{"compound": "B2O6SnV", "space_group": "R-3", "system": "-0.8% strain applied along the [0001] axis", "method": "OFR2", "total magnetic moment per atom [μB/atom]": 0.10}
{"compound": "Co3GaMn2", "space_group": "P-3m1", "method": "DFT-r2SCAN", "total magnetic moment per atom [μB/atom]": 1.36}
{"compound": "Cu2O6ScTa", "space_group": "R3", "method": "MGGAC", "total magnetic moment per atom [μB/atom]": 0.02}
{"compound": "B2CoFe2", "space_group": "Immm", "method": "DFT-PBEsol", "total magnetic moment per atom [μB/atom]": 0.76}